Compound & Symmetry & Case & Functional & Remark & Computed bandgap energy [eV] \\
\hline
PdTi₂N & R3̄m & - & HISS & - & 0.0 \\
ordered InTe₀.₅Se₀.₅ & Cm & nanosheet, 2 layers & HSE06+D3 & - & 1.7 \\
(101̄0) Cu₅Rh surface & R32 & 5.1 Å film & DFT (r2SCAN) & - & 0.0 \\
Ge & P43212 & (100) surface, 5.9 Å film, hydrogen-capped & hybrid DFT (HSE06) & - & 2.0 \\
Au₂TbSi₂ & I4/mmm & - & hybrid DFT (HSE06) & - & 0.0 \\
Pt3GeBi5 & P31m & (10-10) surface, 5.7 Å film & DFT (r2SCAN) & - & 0.0 \\
KCsO₈Br₂ & R3̄m & - & hybrid DFT (HSE06) & - & 5.8 \\
AuCu & I41/amd & (101) surface, 10.3 Å film & hybrid DFT (HSE06) & - & 0.0 \\
(112̄0) KClF₂ surface & R3̄m & 10.8 Å film & hybrid DFT (HSE06) & - & 5.2 \\
(001) SnAg₈ surface & I4/mmm & 4.1 Å film & HISS & - & 0.0 \\
MoLi₂NaO₃F₃ & R3 & - & vdW-DF3-opt1 & - & 4.0 \\
(100) SnMgNa₂Se₄ surface & I4̄ & 10.3 Å film & DFT (PBEsol) & - & 1.7 \\
Al₂MgB₆ & - & (101̄0) slab, about 14 Å thick ({11-20} on the underlying hexagonal axes), with Ga for the outermost Al & SG4 & - & 0.0 \\
CoNbTe₂ & P3m1 & - & HSE03 & - & 0.7 \\
GaY₆As₂ & - & (101̄0) slab, about 14 Å thick (on the ordered crystal's own axes) & hybrid DFT (HSE06) & - & 0.0 \\
BaAsF & Cmcm & - & HISS+SOC & - & 0.0 \\
Cs5HF4 & I4/m & (110) surface, 13.4 Å film & HSE12s & - & 3.2 \\
(010) HfSc₅N₆ surface & C2/m & 14.2 Å film & BEEF-vdW & - & 0.0 \\
(112̄0) TiTa₂SiC₄ surface & P3m1 & 4.9 Å film & hybrid DFT (HSE06) & - & 0.6 \\
(100) K₃F₂Br surface & Immm & 6.4 Å film & HSEsol & - & 4.3 \\
CrIr2Zn & P4/mmm & (110) surface, 5.8 Å film & MS-B86bl & - & 0.0 \\
scheelite-type europium(II) molybdate & - & - & hybrid DFT (HSE06) & - & 0.7 \\
Sr4Sb2O & I4mm & - & AM05 & - & 1.1 \\
Pd₅ZrCa₄ & - & (110) slab, about 10 Å thick ({110} on the underlying cubic axes), with Cd for the outermost Ca & hybrid DFT (HSE06) & - & 0.0 \\
(100) Pt₄Rh₄Mo surface & I4/mmm & 12.2 Å film & DFT (r2SCAN) & - & 0.0 \\
AgTlI2 & I4/mcm & - & sX-LDA & - & 1.9 \\
(100) TaAsTe surface & Immm & 5.4 Å film & vdW-DF-C09 & - & 0.0 \\
BiF₂Cl & - & (001) slab, about 14 Å thick (on the ordered crystal's own axes) & DFT (LDA) & - & 3.2 \\
Zn₇AuPt₂ & P3m1 & - & hybrid DFT (HSE06) & - & 0.0 \\
Pd₅CoFe₄Mn₂ & Pmm2 & - & DFT (PBEsol) & not the ground state & 0.0 \\
(100) RhNb₂ surface & I4/mcm & 12.4 Å film & hybrid DFT (HSE06) & - & 0.0 \\
Zr2Pd2AlSb & I-42d & (110) surface, 11.0 Å film & WC & - & 0.0 \\